Computed values

Within DFT-r2SCAN, LuMgGaS4 in Imma is found to have an elongation of the crystal's equilibrium form of 1.08, a flatness of the crystal's equilibrium form of 1.06, a fractional area of the dominant set of symmetry-equivalent faces on the Wulff polyhedron of 44 %, a weighted surface energy of the Wulff shape of 0.518 J/m^2, a formation energy ΔE_f for a 5 nm crystallite of -1.407 eV per atom and a sphericity of the Wulff shape of 0.91.
Within DFT-r2SCAN, Nb4BaO6 in P4/mmm is found to have an elongation of the crystal's equilibrium form of 1, a flatness of the crystal's equilibrium form of 1.25, a fractional area of the dominant set of symmetry-equivalent faces on the Wulff polyhedron of 42 %, a weighted surface energy of the Wulff shape of 1.39 J/m^2, a formation energy ΔE_f for a 5 nm crystallite of -2.508 eV per atom and a sphericity of the Wulff shape of 0.86.
BaLa2O4 in Pnma was studied in r2SCAN+rVV10, where its elongation of the crystal's equilibrium form equals 1.06, its flatness of the crystal's equilibrium form equals 1.145, its fractional area of the dominant set of symmetry-equivalent faces on the Wulff polyhedron equals 29 %, its weighted surface energy of the Wulff shape equals 1.01 J/m^2, its formation energy ΔE_f for a 5 nm crystallite equals -3.349 eV per atom and its sphericity of the Wulff shape equals 0.94.
Zr8ON2 in C2/m was studied in DFT-r2SCAN, where its elongation of the crystal's equilibrium form equals 1.02, its flatness of the crystal's equilibrium form equals 1.066, its fractional area of the dominant set of symmetry-equivalent faces on the Wulff polyhedron equals 15 %, its weighted surface energy of the Wulff shape equals 1.94 J/m^2, its formation energy ΔE_f for a 5 nm crystallite equals -1.034 eV per atom and its sphericity of the Wulff shape equals 0.96.
Within r2SCAN+rVV10, SnAg4 in I4/m is found to have an elongation of the crystal's equilibrium form of 1.02, a flatness of the crystal's equilibrium form of 1, a weighted surface energy of the Wulff shape of 1.037 J/m^2, a formation energy ΔE_f for a 5 nm crystallite of 0.159 eV per atom and a sphericity of the Wulff shape of 0.95.
Nb3Tl2Se6 in R32 was studied in DFT-r2SCAN, where its elongation of the crystal's equilibrium form equals 1, its flatness of the crystal's equilibrium form equals 4.68, its fractional area of the dominant set of symmetry-equivalent faces on the Wulff polyhedron equals 70 %, its weighted surface energy of the Wulff shape equals 0.28 J/m^2, its formation energy ΔE_f for a 5 nm crystallite equals -0.853 eV per atom and its sphericity of the Wulff shape equals 0.63.
RbBa2Bi3O9 in P-3m1 was studied in DFT-r2SCAN, where its elongation of the crystal's equilibrium form equals 1, its flatness of the crystal's equilibrium form equals 1.09, its fractional area of the dominant set of symmetry-equivalent faces on the Wulff polyhedron equals 17 %, its weighted surface energy of the Wulff shape equals 0.78 J/m^2, its formation energy ΔE_f for a 5 nm crystallite equals -1.672 eV per atom and its sphericity of the Wulff shape equals 0.96.
ordered Ga0.5Al1.5O3 in R-3 was studied in r2SCAN+rVV10, where its elongation of the crystal's equilibrium form equals 1, its flatness of the crystal's equilibrium form equals 1.161, its fractional area of the dominant set of symmetry-equivalent faces on the Wulff polyhedron equals 32 %, its weighted surface energy of the Wulff shape equals 2.05 J/m^2, its formation energy ΔE_f for a 5 nm crystallite equals -2.911 eV per atom and its sphericity of the Wulff shape equals 0.94.